According to MS-B86bl, SrGe2Se3 in P-3m1, #164 has an electron effective mass of 0.20 electron masses.
According to SCAN+rVV10, Ga4SeS3 in Cm has an electron effective mass of 0.20 electron masses.